First-principles data

Within TASK, a sheet of TaO2I (space group Cmcm) (1 layer) is found to have an electron affinity (EA) of 4.45 eV. a BaBiCdPSr(100) slab (space group Cmc21) (6.9 Å slab) was studied in r2SCAN, where its electron affinity (EA) equals 3.12 eV. a GeKTe3(001) slab (space group P-1) (13.0 Å slab) was studied in HSE06, where its electron affinity (EA) equals 3.12 eV. Within PBEsol, Va(Cl)^{×} in a sheet of AsClSe (periodic cell with 36 atoms) (remark: doubtful) is found to have an electron affinity (EA) of 4.60 eV. a MgS8V4(001) slab (space group F-43m) (4.9 Å slab) was studied in HISS (remark: doubtful: the cells may be in different spin or electronic states, so their differences needn't come from the stated change), where its electron affinity (EA) equals 5.24 eV. Within LDA+U+SOC, a sheet of BrO2U (space group Cmcm) (thickness of 2 layers) (remark: doubtful) is found to have an electron affinity (EA) of 5.90 eV. The (100) surface of Ga5P2As2Sb (space group C2) (13.4 Å film) was studied in LDA, where its electron affinity (EA) equals 4.07 eV. Within LDA, an Al2As6Ga3In(100) slab (space group C2) (18.2 Å slab) is found to have an electron affinity (EA) of 4.35 eV.